Computed values

r2SCAN run on FrAg2CuSe2 (space group C2/m), Ca substituting for Ag, 1 in 8 finished: total spin moment ms of the cell = 0.989 μB, largest on-site spin moment = 0.155 μB
SevenNet-0 (machine-learned potential) run on BaPdSn (space group P213) finished: bulk modulus = 39 GPa
PBEsol run on A15 AuTa3, substitutional Ge impurity at the Au site, 1 of 8 replaced finished: mean density of states in a window of roughly ±0.4 eV centred on EF = 1.035 states/eV per atom
HISS run on ThSi2-type YSi2 (space group I41/amd) finished: computed band-gap energy = 0.00 eV [expt.: YSi2 (phase not stated): band gap = 0 eV (metallic, no gap)]
MACE-MPA-0 (machine-learned potential) run on Al4GaFe5 (space group P4/mmm, tetragonal) finished: formation energy per atom = -0.27 eV atom⁻¹
PBEsol run on CuHf2Si4 (space group Cmcm, orthorhombic), (001) surface plane, 3.6 Å thick finished: vacuum work function = 4.52 eV
LDA run on AgBa2SbO6 (space group I4/m, tetragonal) finished: formation energy per atom = -2.11 eV atom⁻¹
HSE06 run on Pd2AgZn (space group Fm-3m), neutral Zn vacancy, 32-atom cell finished: mean density of states in a window of roughly ±0.4 eV centred on EF = 0.161 states/eV per atom